DFT results

r2SCAN predicts that Ag₇Cu₁₃ (P1, #1) has a bulk modulus of 132 GPa. r2SCAN+rVV10 predicts that monazite-type CaSO₄ (P2₁/c, #14) has a bulk modulus of 82 GPa. As measured, CaSO4 (anhydrite) has a bulk modulus of 54.9 GPa (298 K, adiabatic, isotropic average). r2SCAN gives Fe₃Si (Fm-3m, #225) a bulk modulus of 176 GPa. r2SCAN gives Nb4V2Si5 (Ibam) a bulk modulus of 204 GPa.